## thermal ALD of Ru on Ru(10-15) from Ru(acac)3, then B2H6, doses: 10 Pa for 2 s then 100 Pa for 10 s, with 5 s purges, acac: acetylacetonate
a mean-field microkinetic model on r2SCAN+rVV10//rev-vdW-DF2 (worse than guessing on published processes) results
remark: this model missed its lab check; every site acts as a step edge in the model; the precursor already loosens a ligand as it lands; the model has no sink for the precursor's carbon, so any that stays limits growth; saturation is unsure, as dense layers rebuild the surface; no growth of Ru, with solid B6O favoured; that may be false, as this functional puts deposition too far uphill
net per-cycle Ru growth at 100 °C: 0.00 atoms/nm²